Computed values

Q: What does r2SCAN+rVV10 give for a Mo atom (bonded to 6 C) of intact adsorbed Mo(CO)6 on bare TiN(100) (coverage 0.86 per nm²)?
A: The length of the shortest molybdenum–carbon bond is 1.97 Å, the length of the longest molybdenum–carbon bond is 2.24 Å and the height above the topmost non-hydrogen atom of the adsorbate-free surface is 3.5 Å.